Computed values

compound & space group & system & functional & remark & result \\
\hline
amorphous oxide of In and Ga in the atomic ratio 1:1 & - & O atom (neighbours In at 2.06 Å (which has 5 O), In at 2.06 Å (5 O), In at 2.11 Å (6 O); 2.77 Å from the defect) at an O vacancy (charge 0; the missing O was bonded to 3 In and 1 Ga; nearest metals Ga at 1.5 Å, In at 2.0 Å, In at 2.4 Å, In at 2.5 Å and Ga at 3.5 Å), 1 eV broadening, energy scale calibrated to ZnO's measured peak & LAK with a full core hole on r2SCAN geometries & such values missed their lab check; a learned potential made the glass & onset of the O K-edge absorption (where the cross-section reaches 0.25 Mb) 531.35 eV; centroid of the O K-edge absorption (over 528 to 548 eV) 538.31 eV; peak energy of the O K-edge absorption (1st of 2 peaks) 532.6 eV; peak energy of the O K-edge absorption (2nd of 2 peaks) 538.3 eV \\
gas-phase protolysis Rh(EtCp)(cod) + N2H4 → Rh(NH2NH)(cod) + EtCpH & - & EtCpH: 1-ethylcyclopentadiene, cod: 1,5-cyclooctadiene & transition-state theory with Eckart tunneling on PBE0-D3(BJ)//ωB97X-D3(BJ) & the same calculation in ωB97M-V missed its lab check on rates & log10 of the rate constant in cm³ molecule⁻¹ s⁻¹ (100 °C, high-pressure limit) -31.5; log10 of the rate constant in cm³ molecule⁻¹ s⁻¹ (200 °C, high-pressure limit) -28.0; log10 of the rate constant in cm³ molecule⁻¹ s⁻¹ (300 °C, high-pressure limit) -25.6; log10 of the rate constant in cm³ molecule⁻¹ s⁻¹ (400 °C, high-pressure limit) -24.0 \\
pristine (111) facet of Ir & - & ordered monolayer of the amine C8H19N (R-NH2 → RNH2*, R = octyl), 3.93 molecules per nm², 1 per cell & rev-vdW-DF2 & this kind of calculation missed its lab check & monolayer thickness (from the uncoated surface's top atom to the molecules', not counting H) 8.9 Å \\
H at an interstitial site in amorphous In-Ga-Sn oxide (In:Ga:Sn = 1:1:1 at. ratio) & - & mean over sites & HISS & a learned potential made the glass; not checked against measurements & transition level below conduction band (+1/-1, counting only the hydride at -1) -0.85 eV \\
magnesia & - & defect pair of a sodium atom occupying a magnesium lattice site and a titanium atom occupying a magnesium lattice site, charge -1, spin 1, about C2v symmetry, nucleus: O with 6 Mg at 2.08 to 2.13 Å, 4.72 Å from the atom with the most spin, mean of 4 alike & DD-PBE0 on HSE06 geometries & - & isotropic ¹⁷O hyperfine coupling a -0.25 MHz; axial ¹⁷O hyperfine coupling b (A∥ = a + 2b) -0.12 MHz; quadrupole coupling eQVzz/h of ¹⁷O 0.23 MHz; net spin on the atom (in its Voronoi cell) 0.001 electrons \\
amorphous multicomponent oxide with In, Ga and Zn cations in a mole ratio of 5:1:6 & - & H atom (neighbours Zn at 1.72 Å (which has 3 O), Zn at 1.79 Å (3 O); nearest O at 2.59 and 2.70 Å) at an O vacancy holding one H (charge 0; as H on metal; the missing O was bonded to 1 In, 1 Ga and 2 Zn; nearest metals Ga at 1.6 Å, In at 2.0 Å, Zn at 2.6 Å, Zn at 2.7 Å and Zn at 2.7 Å) & r²SCAN & a learned potential made the glass; it may ionize in a larger cell; this form is never the stable one in HSE06 & net s spin on the atom (in its PAW sphere) 0.028 electrons \\
slab of Si(001) with an otherwise unterminated 2×1 surface & - & band of the symmetric Ge-Si stretch of SiH2 bonded to two Ge (one mode per cell) at the reacting site before the step SiH2* → SiH* + H* (bridging neighbouring atoms of two dimers in one row (Ge and Ge)), 2.4 nm² cell & rev-vdW-DF2 & not checked against measurements; less sure, as it couples to atoms that were held & infrared intensity (per cell, field normal to the surface) 0.2 km/mol \\
amorphous multicomponent oxide with In, Ga and Zn cations in a mole ratio of 2:1:2 & - & Ga atom (bonded to 5 O; 3.56 Å from the defect) at an O vacancy holding two H (charge 0; as two H on metals; the missing O was bonded to 2 In and 1 Zn; nearest metals Zn at 2.0 Å, In at 2.1 Å, Zn at 2.9 Å, In at 3.1 Å and Zn at 3.4 Å) & LAK on r2SCAN geometries & such values missed their lab check; a learned potential made the glass; includes a lasting rearrangement of the glass & quadrupole coupling C_Q of ⁷¹Ga -23.3 MHz \\
cyclo[C(CH$_3$)(SiI$_3$)CHCHCHCH]* → cyclo[C(CH$_3$)(SiI$_2$)CHCHCHCH]* + I* on the Si-terminated HfSi(210) surface (b < c < a setting) & - & - & rev-vdW-DF2 & the barrier may be too low, as DFT didn't follow the whole path; it probably has a faster way to split & Si-I distance in the transition state (breaking bond) 3.48 Å; magnitude of the transition state's imaginary frequency (rigid slab) 5 cm-1; net Bader charge on the adsorbate in the transition state -1.21 e; zero-point correction to the forward barrier 0.00 eV \\
gas-phase dissociation GaMe3(py) → GaMe2(py) + CH3 & - & py: pyridine & PBE0-D3(BJ)//ωB97X-D3(BJ) & not checked against measurements & bond dissociation energy at 0 K 2.88 eV \\
Ta$_2$O$_5$ (amorphous, 4.7 surface OH per nm²) & - & surface Ta atom (bonded to 5 O, and to Cl of the adsorbate; 1.9 Å below the adsorbate-free surface's top heavy atom) beside reacted HCl (split into Cl (on Ta) and H (on O)), coverage 0.79 per nm² & r2SCAN ΔSCF on r2SCAN+rVV10 geometries & its lab check passed, but had no case like this; one small patch, and a learned potential made the glass; the surface is metastable, as it has a lower form; other products may be lower; less sure for a transition metal in a compound & core-level Ta 4f7/2 binding-energy shift (relative to the substrate's own line) 0.04 eV; initial-state part of the Ta 4f7/2 shift (relative to the substrate's own line) -0.08 eV; final-state (screening) part of the Ta 4f7/2 shift (relative to the substrate's own line) 0.12 eV \\
the gas-phase dissociation YCl3(thf)⁻ → YCl3⁻ + THF & - & thf: tetrahydrofuran & ωB97M-V//ωB97X-D3(BJ) & not checked against measurements & dissociation energy at 0 K 0.43 eV \\
wurtzite GaN & P63mc & Li on Ga's site next to Mn on Ga's site, charge -2, spin 2, about Cs symmetry, nucleus: Ga with 4 N at 1.89 to 1.97 Å, 3.13 Å from the atom with the most spin, mean of 2 alike & r2SCAN on HSE06 geometries & - & quadrupole coupling eQVzz/h of ⁶⁹Ga -20.8 MHz; net spin on the atom (in its Voronoi cell) 0.008 electrons \\
alpha-quartz silicon dioxide & No. 154 & defect pair of an aluminum atom occupying a silicon lattice site and hydrogen at an interstitial site, net spin 1 μB at charge +1 and 0 μB at charge 0 & r2SCAN + one-dimensional multiphonon theory with HSE06 coupling & one charge would lose its carrier to a band; depends on the cell's size; such values missed their lab check badly, and real capture can be far faster & direct multiphonon capture cross-section at 300 K (hole capture at charge 0) 1.1e-18 cm² \\
the reaction H2* + I* → HI* + H* on Mo/Si-terminated tetragonal MoSi2(110) & - & - & rev-vdW-DF2 & this method missed its lab check & activation barrier from the separately adsorbed reactants 1.33 eV \\
amorphous multicomponent oxide with In, Ga and Zn cations in a mole ratio of 1:1:2 & - & Ga atom (neighbours O at 1.82, 1.88 and 1.91 Å; nearest metal Zn at 2.89 Å; 4.85 Å from the defect) with the most spin in its sphere at an O vacancy (charge +1; the missing O was bonded to 2 Ga and 1 Zn; nearest metals Ga at 1.9 Å, Zn at 2.3 Å, Ga at 2.4 Å, Zn at 3.1 Å and Ga at 3.5 Å) & r²SCAN & not checked against measurements; a learned potential made the glass; this method's Ga and In couplings were 30 to 70% too small in two measured radicals; the isotropic part lacks core polarization; this form is never the stable one in HSE06 & isotropic ⁶⁹Ga hyperfine coupling 1947 MHz; principal ⁶⁹Ga hyperfine value (smallest in size) 1886 MHz; principal ⁶⁹Ga hyperfine value (middle in size) 1888 MHz; principal ⁶⁹Ga hyperfine value (largest in size) 2068 MHz \\
gaseous RhOI2 & - & name: diiodooxorhodium & r2SCAN-D4//ωB97X-D3(BJ) & not checked against measurements; this method's vertical and adiabatic electronic energies are in an impossible order, so at least one is poor & vertical ionization energy 8.82 eV; adiabatic ionization energy (the cation is rearranged) 9.81 eV \\
near-interface V_Si at SiO$_2$/4H-SiC(11$\bar{2}$0) & - & 2.3 Å into the 4H-SiC from interface 1, at a site bonded to 4 C & HSE & one site in one model; the defect moves or rebonds away from this site; a broken-symmetry spin state; this method missed its lab check & transition level above valence band of 4H-SiC (0/-1) 2.46 eV; transition level below conduction band of 4H-SiC (0/-1) 0.68 eV; transition level above valence band of amorphous SiO2 (0/-1) 4.85 eV; transition level below conduction band of amorphous SiO2 (0/-1) 2.62 eV \\
the reactant complex of the gas-phase ligand exchange NbH3Cl2 + AlH3 → NbH4Cl + AlH2Cl & - & singlet & ωB97M-V//ωB97X-D3(BJ) & not checked against measurements & enthalpy at 298 K relative to the separated reactants -132.3 kJ/mol \\
zinc blende AlN with Ga on 12.5% of the cation sites and Gd on 12.5% of the cation sites & - & stress-free, one quasi-random Al36Ga6Gd6N48 cell & DFT-LDA & not checked against measurements & energy relative to the wurtzite phase 39.2 meV per formula unit \\
surface reaction H$_2$O* → OH* + H* on the (110) face of molybdenum with 1.1 preadsorbed C6H5CH3 per nm² & - & 1.75 nm² cell & rev-vdW-DF2 & this method missed its lab check on clean surfaces' barriers; any barrier to entering the layer is left out & energy of the transition state relative to the gas-phase reactant -0.24 eV \\
ordered Hf$_{0.5}$Zr$_{0.5}$O$_2$ & No. 7 & nitrogen atom occupying an oxygen lattice site, on the O site with 2 Hf + 1 Zr neighbours at a mean 2.11 Å, net spin 1 μB at charge +2 and 0 μB at charge +1, in a metastable form at charge +1 & r²SCAN & the host also self-traps holes; such energies were too low in their lab check & vertical emission energy if radiative (hole capture at charge +1) 0.20 eV; vertical photoionization energy (hole release from charge +2) 2.52 eV \\
amorphous oxide of In and Ga in the atomic ratio 1:5 & - & O atom (bonded to 1 In and 2 Ga at 1.81 to 2.12 Å), defect-free, quenched sample 4 & r²SCAN & such values missed their lab check; a learned potential made the glass & quadrupole coupling C_Q of ¹⁷O 5.81 MHz; field-gradient asymmetry η 0.37 \\
solid C7H16BN (SMILES [BH3-][N+]12CCC(CC1)CC2) & - & molecular crystal, space group P213, 4 formula units per primitive cell & r2SCAN-D4//rev-vdW-DF2 & the same calculation in rev-vdW-DF2 missed its lab check on differences between like compounds & static sublimation energy (no vibrations) 86.3 kJ/mol; sublimation enthalpy at 298 K 81.1 kJ/mol; D4 dispersion part of the static sublimation energy 40.3 kJ/mol \\
gas-phase abstraction Rh(EtCp)(cod) + OH → Rh(cyclo[C(CHCH3)CHCHCHCH])(cod) + H2O & - & cod: 1,5-cyclooctadiene & transition-state theory with Eckart tunneling on ωB97M-V//ωB97X-D3(BJ) & not checked against measurements; overstated, as the saddle lies below the reactants & log10 of the rate constant in cm³ molecule⁻¹ s⁻¹ (100 °C, high-pressure limit) -10.2; log10 of the rate constant in cm³ molecule⁻¹ s⁻¹ (200 °C, high-pressure limit) -10.7; log10 of the rate constant in cm³ molecule⁻¹ s⁻¹ (300 °C, high-pressure limit) -11.1; log10 of the rate constant in cm³ molecule⁻¹ s⁻¹ (400 °C, high-pressure limit) -11.3 \\
amorphous GeS2 & - & reaction Ge-S + HBr → Ge-Br + H-S of one molecule with one Ge-S bond, at one 2.21 Å bond picked for a low transition state, with the attacked Ge bonded to 4 S, and the leaving S to 2 Ge at an angle of 99° to the bond & r2SCAN on r2SCAN+rVV10 geometries & barely checked against measurements; a learned potential made the glass; probably about 0.2 eV too low, to judge by coupled cluster on molecules; the attacked bond doesn't fully break & transition-state energy (relative to the free gas and the empty glass) 0.31 eV; activation barrier (from the molecule's lowest state beside the bond) 0.46 eV \\
ZrO$_2$ in the polar orthorhombic Pca2_1 structure with La replacing 6.25% and Sc replacing 6.25% of the cations, charge-balanced by vacancies on 3.12% of the O sites & - & stress-free, one quasi-random Zr28La2Sc2O62 cell, lowest unconstrained path found for polarization reversal in 32 formula units & GGA-PBEsol & not checked against measurements; a more distorted form of the stress-free polar phase is lower; the saddle is unconfirmed & switching barrier 9.9 meV per formula unit \\
SiBr$_3$CH$_3$* → SiBr$_2$CH$_3$* + Br* on the Si-terminated Mo$_5$Si$_3$(110) surface & - & - & RPBE//rev-vdW-DF2 & DFT didn't follow the whole path & energy of the transition state relative to the gas-phase reactant 1.11 eV \\
antipolar orthorhombic ZrO$_2$ (Pbca) with 3.12% of the cations replaced by Y and 1.56% of the anions by Cl & - & stress-free, one quasi-random Zr31YO63Cl cell & r2SCAN+rVV10 & not checked against measurements & calculated band gap (counting any defect levels) 4.29 eV \\
hexagonal tantalum diboride & No. 191 & fluorine at an interstitial site, most stable site, F next to 1 B & r²SCAN & the real crystal is probably full of vacancies, unlike this ideal one & shortest F-B distance 1.58 Å; distance of F from the nearest ideal B site 1.19 Å \\
Si3N4 on the polar faces of Al0.25Ga0.75N & - & N atom (bonded to 1 Si at 1.78 Å, 1 Al at 1.92 Å and 2 Ga at 1.99 to 2.07 Å; 0.0 Å from the defect's centre; 0.6 Å into the Al0.25Ga0.75N from the interface at the N face (000-1) of Al0.25Ga0.75N) at an N dangling bond (backed by two Ga and one Al) (charge +1; 0.6 Å into the Al0.25Ga0.75N from the interface at the N face (000-1) of Al0.25Ga0.75N) in a stack & PBEsol ΔSCF on HSE06 geometries & atoms' shifts narrowly missed their lab check; one small model of the interface; the defect has rebonded away from its first site & core-level N 1s binding-energy shift (relative to the same atom without the defect) 0.21 eV; initial-state part of the N 1s shift (relative to the same atom without the defect) 0.56 eV; final-state (screening) part of the N 1s shift (relative to the same atom without the defect) -0.35 eV \\
hexagonal wurtzite CdSe (P6₃mc) containing 4.9×10²⁰ Cl per cm³ on Se sites, 2.78% of them & - & periodic array of neutral dopants, at the undoped r2SCAN+rVV10 lattice, no spin-orbit coupling & r²SCAN & the same calculation in HSE06 missed its lab check & calculated change in the band gap on doping (between the host-like band edges) -0.032 eV \\